Formula & Symmetry & Method & Result \\
\hline
InCrS2 & Cm, monoclinic & r²SCAN & calculated dE_g/d ln V 2.65 eV; calculated direct-gap volume deformation potential aV 3.09 eV; logarithmic volume derivative of the magnetic moment 0.11 \\
Tl2PbCr2O8 & R-3m, rhombohedral & r²SCAN & calculated dE_g/d ln V 3.56 eV; calculated direct-gap volume deformation potential aV 1.83 eV \\
Ag2MgP2S6 & C2/c, monoclinic & r²SCAN & calculated dE_g/d ln V -0.91 eV; calculated direct-gap volume deformation potential aV -0.94 eV \\
BiMgO2F & P4mm, tetragonal & r²SCAN & calculated dE_g/d ln V 0.73 eV; calculated direct-gap volume deformation potential aV 1.36 eV \\